| compound | system | functional | remark | E − E_polar [meV per 10-atom cell] |
|---|---|---|---|---|
| a CuInP2S6-type monolayer of CuBiP2S6 | in a form with the mobile ion in the middle plane, moved towards the other metal, on the polar form's lattice | DFT-LDA | not checked against measurements | 152.95 |